GGA-PBEsol run on Sn4Au2NiCo (P2/m, No. 10), +3% (100) biaxial strain, out-of-plane dimension fixed finished: density of states within about 0.2 eV of the Fermi level = 0.532 states/eV per atom, energy relative to the unstrained cell = 24.45 meV/atom, mean in-plane stress, positive in tension = 6.474 GPa
r²SCAN run on WO2Cl (P4/mmm, No. 123) finished: density of states within about 0.2 eV of the Fermi level = 0.326 states/eV per atom, mean Fermi velocity = 6.419 10⁵ m/s
revPBE+D3 run on In (Pm-3m, No. 221) finished: density of states within about 0.2 eV of the Fermi level = 0.566 states/eV per atom, mean Fermi velocity = 12.99 10⁵ m/s, elastic constant C11 = 72.56 GPa, elastic constant C12 = 10.59 GPa, elastic constant C44 = -5.89 GPa
r²SCAN run on InMg5 (P-62m, No. 189), +0.8% (0001) biaxial strain (remark: doubtful) finished: density of states within about 0.2 eV of the Fermi level = 0.414 states/eV per atom
GGA-PBE run on Pt2NiCd (C2/m), +1% biaxial strain in the (010) plane, other dimensions held finished: density of states within about 0.2 eV of the Fermi level = 1.106 states/eV per atom, mean Fermi velocity = 2.973 10⁵ m/s, energy relative to the unstrained cell = 4.330 meV/atom, mean in-plane stress, positive in tension = 4.098 GPa
LDA run on SnHfSe4 (P2/m, No. 10) finished: density of states within about 0.2 eV of the Fermi level = 0.248 states/eV per atom
r²SCAN run on Mo2Ti2CN (I-4m2, No. 119), +2.4% (100) biaxial strain finished: density of states within about 0.2 eV of the Fermi level = 0.745 states/eV per atom, energy relative to the unstrained cell = 15.69 meV/atom, mean in-plane stress, positive in tension = 8.358 GPa
optB88-vdW run on NbTi5 (Pmmm, No. 47), +2.4% (010) biaxial strain finished: density of states within about 0.2 eV of the Fermi level = 2.027 states/eV per atom, mean in-plane stress, positive in tension = 0.066 GPa
GGA-PBEsol run on MnFePd6 (Fm-3m), +3% biaxial strain in the (001) plane, other dimensions held finished: density of states within about 0.2 eV of the Fermi level = 0.783 states/eV per atom, largest spin moment on one atom = 3.950 μB, energy relative to the unstrained cell = 29.75 meV/atom, mean in-plane stress, positive in tension = 10.38 GPa
GGA-PBE run on C40 VSi2 (P6422, No. 181), -4.5% (10-10) biaxial strain, out-of-plane dimension fixed finished: density of states within about 0.2 eV of the Fermi level = 0.519 states/eV per atom, energy relative to the unstrained cell = 87.47 meV/atom, mean in-plane stress, positive in tension = -27.21 GPa
LAK run on CsCuVN2 (P-4m2) finished: density of states within about 0.2 eV of the Fermi level = 0.194 states/eV per atom, spin polarisation near the Fermi level = 85.66 %, largest spin moment on one atom = 1.089 μB
GGA-PBEsol run on Y2PCl3 (P4/mmm, No. 123), -3% (100) biaxial strain finished: density of states within about 0.2 eV of the Fermi level = 0.226 states/eV per atom, energy relative to the unstrained cell = 29.84 meV/atom, mean in-plane stress, positive in tension = -6.215 GPa